Calculated properties

Cu with native oxide, represented by Cu$_2$O(100) bearing 5.6 bridging OH/nm², compared to a-SiO$_2$ bearing 4.1 OH/nm², initial uptake of WF6 with no inhibitor, precursor at 10 Pa by transition-state theory on r2SCAN+rVV10 (no better than guessing on published processes) (remark: this method missed its lab check on sticking probabilities; first steps on ideal surfaces, not a film's selectivity; one patch of a glass that a learned potential made; the slab has a lower form; this approach missed its lab check on selectivity) => orders of magnitude in uptake-rate ratio, oxidized Cu over SiO$_2$, at 250 °C 2.7, orders of magnitude in uptake-rate ratio, oxidized Cu over SiO$_2$, at 400 °C 2.4, orders of magnitude in uptake-rate ratio, oxidized Cu over SiO$_2$, at 550 °C 2.1